DFT results

HSE06 hybrid DFT gives Hf-site Si near the a-HfO2/a-InGaZn4O7 interface (1.0 Å into the amorphous HfO2 from interface 1, at a site bonded to 7 O) (remark: one site in one model; shallow levels aren't counted; includes a wider rearrangement of the stack) a stable charge across the gap of amorphous InGaZn4O7 of 0.00 e.